Simulation summary

We ran PBE+D3(BJ) on Tl4Ga4S3Se5 (P3m1) (-1% biaxial strain in the (0001) plane) and found that its E_strain is 1.533 meV atom⁻¹ and its mean in-plane normal stress in the tension-positive convention is -0.884 GPa.